Within r2SCAN+U+rVV10, NaCu2TeCl8 (#2) is found to have a theoretical E_g of 0.23 eV. Within DFT-r2SCAN, the Mg-Pt-Al compound MgPtAl2 (#63) is found to have a theoretical E_g of 0.00 eV.